Simulation summary

| Crystal | Symmetry | System | Functional | Remark | Result |
|---|---|---|---|---|---|
| Ba2Si3O8 | P2_1/c | chlorine substitutional on oxygen, 4e (0.23, 0.23, 0.48) | HSE06 hybrid DFT | - | (-/+) charge transition level above the VBM 4.84 eV; (-/+) charge transition level below the CBM 1.46 eV |
| BaYCuTe3 | Cmcm | copper monovacancy | r2SCAN+rVV10 with HSE06 band edges | - | (-/0) charge transition level above the VBM 0.02 eV; (-/0) charge transition level below the CBM 1.14 eV |
| MgSeO4 | Cmcm | hydrogen interstitial | HSE06 hybrid DFT | - | (0/+) charge transition level above the VBM 3.79 eV; (0/+) charge transition level below the CBM 1.55 eV; (-/0) charge transition level above the VBM 3.87 eV; (-/0) charge transition level below the CBM 1.47 eV |
| P4ON6 | Pnnm | oxygen-on-nitrogen antisite defect, Wyckoff position 8h (0.18, 0.88, 0.3) | r2SCAN with HSE06 band edges | - | (-/+) charge transition level above the VBM 3.38 eV; (-/+) charge transition level below the CBM 2.64 eV |
| Na2Li(NH2)3 | P4_2/m | native lithium interstitial | r2SCAN with HSE06 band edges | - | (0/+) charge transition level above the VBM 3.96 eV; (0/+) charge transition level below the CBM 0.03 eV |
| YZnPO | R-3m | sulfur substitutional on phosphorus | HSE06 hybrid DFT | further charges may be stable | (-/+) charge transition level above the VBM 1.77 eV; (-/+) charge transition level below the CBM 0.27 eV |
| In3GaP4 | P-43m | V on Ga's site | r2SCAN with HSE06 band edges | - | (0/+) charge transition level above the VBM 0.07 eV; (0/+) charge transition level below the CBM 1.50 eV; (-/0) charge transition level above the VBM 1.56 eV; (-/0) charge transition level below the CBM 0.01 eV |
| Sr2MgMoO6 | I4/m | strontium monovacancy | HSE06 hybrid DFT | - | (+/2+) charge transition level above the VBM 1.00 eV; (+/2+) charge transition level below the CBM 2.54 eV |